DFT results

Calculations on a Mg_i^{0} center in cubic perovskite RbMgCl3 (simulation box of 40 atoms) with HSE yield a largest shift of a host atom of 1.070 Å.
Calculations on a C_i^{0} center in orthorhombic Y5Ge3 (Fmmm) (simulation box of 32 atoms) with r²SCAN yield a largest shift of a host atom of 0.456 Å.
With r²SCAN, we obtain for an O_i^{0} center in monoclinic Na2AcBiSe4 (P2/m) (simulation box of 32 atoms) a largest shift of a host atom of 0.403 Å.
With r²SCAN, we obtain for a He_i^{0} center in orthorhombic La3YSb4 (Cmmm) (simulation box of 32 atoms) a largest shift of a host atom of 0.077 Å.
With r²SCAN, we obtain for a H_i^{0} center in triclinic Nb4Ru (P-1) (simulation box of 35 atoms) a largest shift of a host atom of 0.067 Å.
With r²SCAN, we obtain for a Sn_Ge^{0} center in tetragonal La2SnGe2 (P4/mbm) (simulation box of 30 atoms) a largest shift of a host atom of 0.092 Å.
With r²SCAN, we obtain for a Se_i^{0} center in monoclinic AgCuIn2Se2Te2 (C2) (simulation box of 32 atoms) a largest shift of a host atom of 1.329 Å.
With r2SCAN+rVV10, we obtain for a neutral S vacancy (next to 1 Pt and 2 Ti) in TiPtS2Se2 (Pm) (24-atom cell) a largest shift of a host atom of 0.612 Å.